First-principles data

When C substituting for N in Ti3TaN (Pm-3m) (1 in 8) is calculated with r2SCAN+SOC, the DOS within ~0.4 eV of E_F is 0.619 states/eV per atom.
When SiGe3C4 (Amm2) is calculated with DFT-HSE06, the mean atomic volume is 12 Å³/atom.
We ran DFT-r2SCAN on orthorhombic Mn2Pt5Zn (Pbam) and found that its DOS within ~0.4 eV of E_F is 0.418 states/eV per atom, its spin polarization near E_F is 25.59 % and its maximum site-projected spin moment is 4.130 μ_B.
We ran DFT-r2SCAN on tetragonal Ag3Cu4(100) (I4/mmm) (t_film = 4.2 Å) and found that its surface energy per unit area is 1.4 J/m2.
We ran DFT-PBEsol on the (001) surface of PdAgO2 (P2/m) (19.6 Å film) and found that its surface energy per unit area is 0.9 J/m2.
When the (110) surface of RuPt3 (P4/mmm) (9.7 Å film) is calculated with MS-B86bl (remark: doubtful: it includes the strain energy of another functional's geometry), the surface energy per unit area is 2.5 J/m2.
When a neutral Co_Ge center (next to 3 Co, 2 Ge and 6 Pd) in hexagonal PdCoGe (P-62m) (calculated in a cell of 27 atoms) is calculated with DFT-r2SCAN (remark: not the ground state), the average nearest-neighbor outward relaxation at the defect site is -0.044 Å and the greatest distance moved by any host atom is 0.189 Å.
When hexagonal Cu7Zn2(10-10) (P-62m) (t_film = 12.0 Å) is calculated with DFT-HSE06, the DOS within ~0.2 eV of E_F is 0.236 states/eV per atom.
We ran DFT-PBEsol on tetragonal AgCuTl2Cl6(100) (I4/mmm) (t_film = 10.3 Å) and found that its work function Φ is 6.4 eV.
When a neutral V_Hf center (site 2 of 2) in trigonal HfTaNbN3 (P3m1) (calculated in a cell of 48 atoms) is calculated with SOGGA, the DOS within ~0.4 eV of E_F is 0.262 states/eV per atom.
We ran DFT-HSE06 on a Sn_Sc center in orthorhombic ordered Sc0.5In0.5N (Pmc2_1) (site fraction 1/8) and found that its substitution energy is 4.9 eV.
We ran DFT-PBEsol on orthorhombic ordered V7W0.5Mo0.5 (Cmmm) and found that its DOS within ~0.4 eV of E_F is 1.429 states/eV per atom.
We ran DFT-r2SCAN on a (100) slab of Fe7Ni3 (~13 Å thick ({110} of the parent cubic lattice), outermost Fe replaced by Ru) and found that its computed band-gap energy is 0.0 eV.
We ran HSE12s on a neutral Rh_Zn center in rhombohedral Ca2Rh3Zn (R-3m) (calculated in a cell of 24 atoms) and found that its DOS within ~0.4 eV of E_F is 0.421 states/eV per atom.
When trigonal CoAu2Cu3Sn6 (P3m1) is calculated with DFT-PBEsol, the DOS within ~0.4 eV of E_F is 0.440 states/eV per atom.
When a neutral V_Ga center in hexagonal Zr2GaN (P6_3/mmc) (calculated in a cell of 32 atoms) is calculated with DFT-PBEsol, the DOS within ~0.4 eV of E_F is 0.426 states/eV per atom.
When Fe substituting for Ru in Sc3RuAl2 (P4/mmm) (1 in 4) is calculated with optB86b-vdW, the DOS within ~0.4 eV of E_F is 0.429 states/eV per atom.
When tetragonal Sr2Pt3GaSi4 (P-4m2) is calculated with DFT (LDA), the DOS within ~0.4 eV of E_F is 0.378 states/eV per atom.
We ran DFT-HSE06 on a neutral V_Al center in trigonal HfPtAl (P31m) (calculated in a cell of 27 atoms) and found that its DOS within ~0.4 eV of E_F is 0.341 states/eV per atom.
When a S_P center (4-fold site) in rhombohedral RbZn4P3 (R-3m) (site fraction 1/12) is calculated with DFT-HSE06 (remark: doubtful: the run may have ended in a false, metastable or unconverged electronic or spin state), the computed maximum gap around the Fermi energy is 1.018 eV.
When trigonal GaB2P2Sb(11-20) (P3m1) (t_film = 7.2 Å) is calculated with r2SCAN+D4, the EA is 4.6 eV.
We ran DFT-r2SCAN on monoclinic Tl2TeCl2Br4 (C2/m) and found that its lattice constant a is 12.59 Å, its unit-cell edge length b is 7.539 Å and its length of lattice vector c is 7.676 Å.
When tetragonal Zr5Zn4Ga(110) (P4/mmm) (t_film = 6.5 Å) is calculated with DFT-HSE06, the computed band-gap energy is 0.0 eV.
We ran PBEsol+D3(BJ) on Sr2B4SnPbS12 (P-1) and found that its directionally averaged hole effective mass (harmonic mean) is 0.773 m_0.
We ran DFT-r2SCAN on tetragonal MnAl3(100) (P4_2/mnm) (t_film = 12.4 Å) and found that its work function Φ is 3.8 eV.
We ran GW (G0W0@r2SCAN) on a two-dimensional crystal of monoclinic TlAu3O6 (C2/m) (2 ML) and found that its computed band-gap energy is 3.2 eV.
When SnGeSiO6 (P312) is calculated with MACE-MPA-0 (machine-learned potential), the mean atomic volume is 10 Å³/atom.
We ran DFT-r2SCAN on cubic ScPtSn (F-43m) and found that its lattice constant a is 6.385 Å, its density is 9.152 g/cc, its mean nearest-neighbour distance is 2.765 Å and its shortest interatomic distance d_min is 2.765 Å.
When a Ga_Mg center (6-fold site) in ordered inverse spinel Mg2TiO4 (site fraction 1/8) is calculated with DFT-r2SCAN, the lattice constant a is 5.973 Å, the length of lattice vector c is 8.403 Å, the average distance from the dopant site to its 6 nearest neighbors is 2.011 Å and the volume change per atom is 0.097 %.
We ran DFT-HSE06 on monoclinic CaTiF6(010) (C2/m) (t_film = 11.6 Å) and found that its mean nearest-neighbour distance is 1.903 Å, its geometric slab thickness excluding atomic radii is 11.53 Å and its shortest interatomic distance d_min is 1.761 Å.
We ran DFT (LDA) on rhombohedral Pt3Ni4 (R3m) and found that its DOS within ~0.4 eV of E_F is 1.580 states/eV per atom, its spin polarization near E_F is -44.51 % and its maximum site-projected spin moment is 0.716 μ_B.
We ran DFT-r2SCAN on an I_Te center (site 1 of 5) in trigonal ordered Hf0.75Zr0.25Se0.75Te1.25 (P3m1) (site fraction 1/20) and found that its DOS within ~0.4 eV of E_F is 0.242 states/eV per atom.